DFT results

Within PBEsol, the neutral S<sub>Nb</sub> defect in NbPS (space group Immm) (30-atom simulation cell, with respect to the elemental phases) (remark: doubtful: it includes the strain energy of another functional's geometry) is found to have a formation energy of 4.12 eV.

Within PET-OMat-S+D3(BJ) (machine-learned potential), the neutral V<sub>Se</sub> defect (site 1 of 8) in InGa<sub>7</sub>Se<sub>8</sub> (space group P3m1) (48-atom simulation cell, with respect to the elemental phases) is found to have a formation energy of 2.85 eV.

The neutral V<sub>Si</sub> defect in willemite-II trisilicon tetranitride (in the nitrogen-rich limit, using a cell of 28 atoms) was studied in PET-OMat-S (machine-learned potential), where its formation energy equals 7.61 eV.

The neutral Br<sub>i</sub> defect in Rb<sub>2</sub>SbBr<sub>6</sub> (rubidium hexabromoantimonate(IV)) (space group Fm-3m) (36-atom simulation cell, with respect to the elemental phases) was studied in PET-OMAD-S (machine-learned potential), where its formation energy equals 0.47 eV.

The neutral V<sub>F</sub> defect in sellaite (magnesium difluoride) (F-rich chemical potentials, 24 atoms per supercell, biaxial ε<sub>∥</sub> = +1.5% in (001)) was studied in PBE, where its formation energy equals 6.79 eV.

The neutral V<sub>Sn</sub> defect (site 2 of 4) in Sn<sub>4</sub>Ge<sub>2</sub>Se<sub>3</sub>Te<sub>3</sub> (space group P3m1) (36-atom simulation cell, with respect to the elemental phases) was studied in r2SCAN, where its formation energy equals 0.69 eV.

A neutral Se vacancy in MoVS2Se2 (space group P-6m2) (24-atom cell, from the pure elements) was studied in PBE+D3(BJ), where its formation energy equals 2.83 eV.

The neutral C<sub>i</sub> defect in δ-titanium(II) hydride (in the titanium-rich limit, using a cell of 48 atoms) was studied in LDA (remark: doubtful: it includes the strain energy of another functional's geometry), where its formation energy equals 1.66 eV.

Within PBE, the neutral V<sub>O</sub> defect (2-fold site) in Ag<sub>2</sub>O<sub>3</sub> (silver sesquioxide) (space group Fdd2) (in the silver-rich limit, using a cell of 30 atoms) is found to have a formation energy of 0.28 eV.

A neutral Sc vacancy (next to 3 Se and 3 Te) in GeSc2Se2Te2 (space group R3m) (28-atom cell, from the pure elements) was studied in LDA (remark: doubtful: it includes the strain energy of another functional's geometry), where its formation energy equals 3.69 eV.

Within PBE, a neutral Ti vacancy (site 1 of 2) in LiSbTi2S6 (space group R3) (30-atom cell, from the pure elements) is found to have a formation energy of 6.30 eV.

The neutral V<sub>Si</sub> defect (next to 4 Ni, 2 Pt and 4 Si) in PtNiSi<sub>2</sub> (space group P4mm) (32-atom simulation cell, with respect to the elemental phases) was studied in MACE-MPA-0 (machine-learned potential), where its formation energy equals 1.19 eV.

The neutral F<sub>i</sub> defect in Ga<sub>4</sub>P<sub>3</sub>N (space group P-43m) (32-atom simulation cell, with respect to the elemental phases) was studied in PET-MAD-S 1.6 (machine-learned potential), where its formation energy equals -1.75 eV.

Within PBE, the neutral Ba<sub>i</sub> defect in BaSrIn<sub>4</sub>As<sub>4</sub> (space group P-3m1) (30-atom simulation cell, with respect to the elemental phases) (remark: doubtful) is found to have a formation energy of 0.32 eV.

Within PET-OMat-S (machine-learned potential), the neutral As<sub>i</sub> defect in BaTi<sub>2</sub>As<sub>2</sub>O (space group P4/mmm) (24-atom simulation cell, with respect to the elemental phases) is found to have a formation energy of 1.47 eV.

A neutral N vacancy (next to 3 Ge and 1 Si) in Ge3Si3N8 (space group R-3m) (28-atom cell, from the pure elements) was studied in PET-MAD-S 1.6+D3(BJ) (machine-learned potential), where its formation energy equals 3.63 eV.

The neutral O<sub>i</sub> defect in Th<sub>2</sub>SiGeO<sub>8</sub> (space group I-4m2) (48-atom simulation cell, with respect to the elemental phases) was studied in PBEsol, where its formation energy equals 1.31 eV.

The neutral Se<sub>S</sub> defect (next to 1 Hf and 2 Sn) in HfSnS<sub>2</sub>Se<sub>2</sub> (space group Pm) (24-atom simulation cell, with respect to the elemental phases) was studied in PET-OMAD-S+D3(BJ) (machine-learned potential), where its formation energy equals 0.42 eV.

Within PBE, the neutral V<sub>Pd</sub> defect in PdNiGe (space group P4/nmm) (24-atom simulation cell, with respect to the elemental phases) is found to have a formation energy of 1.39 eV.

The neutral V<sub>Si</sub> defect (next to 3 Mo, 1 Nb, 5 Si and 1 W) in NbWMoSi<sub>6</sub> (space group Fmm2) (27-atom simulation cell, with respect to the elemental phases) was studied in PET-OMat-S (machine-learned potential), where its formation energy equals 2.64 eV.

Within WC, a neutral Li interstitial in InGa5Al2N8 (space group I-4m2) (32-atom cell, from the pure elements) (remark: doubtful: it includes the strain energy of another functional's geometry) is found to have a formation energy of 1.95 eV.

Within r2SCAN+D3(BJ)-ATM, the neutral Ge<sub>C</sub> defect (site 2 of 2) in Si<sub>2</sub>CGe (space group P3m1) (32-atom simulation cell, with respect to the elemental phases) is found to have a formation energy of 0.19 eV.

Within TPSS, the neutral V<sub>Cr</sub> defect in MoCr<sub>2</sub>Si<sub>6</sub> (space group C222) (36-atom simulation cell, with respect to the elemental phases) (remark: doubtful: it includes the strain energy of another functional's geometry) is found to have a formation energy of 3.12 eV.

The neutral V<sub>Sn</sub> defect in tetragonal rutile tin(IV) oxide (in the tin-rich limit, using a cell of 24 atoms) was studied in PET-OMat-S (machine-learned potential), where its formation energy equals 11.68 eV.

Within PBEsol, the neutral Co<sub>Si</sub> defect in LaCoSi (space group P4/nmm) (24-atom simulation cell, with respect to the elemental phases) is found to have a formation energy of 2.70 eV.

The neutral V<sub>Zn</sub> defect in LiRuZn<sub>2</sub> (space group Fm-3m) (32-atom simulation cell, with respect to the elemental phases) was studied in SevenNet-0 (machine-learned potential), where its formation energy equals 1.90 eV.

Within PET-OMAD-S (machine-learned potential), the neutral V<sub>Pb</sub> defect (next to 4 Se and 2 Te) in Pb<sub>2</sub>SeTe (space group P4mm) (32-atom simulation cell, with respect to the elemental phases) is found to have a formation energy of 1.60 eV.

The neutral Te<sub>i</sub> defect in ZrSiTe (zirconium silicon telluride) (space group P4/nmm) (24-atom simulation cell, with respect to the elemental phases) was studied in PBEsol, where its formation energy equals 4.32 eV.

The neutral Mg<sub>Zn</sub> defect in MgCdZnO<sub>3</sub> (space group Cm) ((11-20) biaxial strain ε = +1%, 24-atom cell, relative to the pure elements) was studied in PBEsol, where its formation energy equals -2.84 eV.

Within PBEsol, a neutral Mg vacancy (next to 2 O) in Mg3ZnS3O (space group Amm2) (32-atom cell, from the pure elements) is found to have a formation energy of 5.21 eV.

Within r2SCAN+D3(BJ), the neutral S<sub>i</sub> defect in HfZrS<sub>4</sub> (space group P2/m) (24-atom simulation cell, with respect to the elemental phases) is found to have a formation energy of 1.35 eV.

The neutral V<sub>Zr</sub> defect in ZrBr<sub>3</sub> (zirconium(III) bromide) (space group P6<sub>3</sub>/mcm) (in the zirconium-rich limit, using a cell of 24 atoms) was studied in LDA (remark: doubtful: it includes the strain energy of another functional's geometry), where its formation energy equals 1.75 eV.